First-principles data

Formula  Space group  Case  Functional  Calculated VBM–CBM gap [eV]  expt.
InSbS₃  Cmc2₁, #36  under uniaxial strain of -2.4% in the [010] direction  rVV10  0.56  -
palmierite-type strontium orthovanadate  -  ε_biax = -1.5% in the (10-10) plane  DFT (PBEsol)  3.64  unstrained Sr3V2O8 (rhombohedral, R-3m): optical gap = 3.85 eV (fundamental absorption boundary, optical absorption)